DFT results

Compound, Space group, Method, CBM effective mass [m₀]
KCaMnCl6, C2/c, r2SCAN+U+rVV10, 19.00
BaYAgTe3, P21/m, r2SCAN+rVV10, 0.45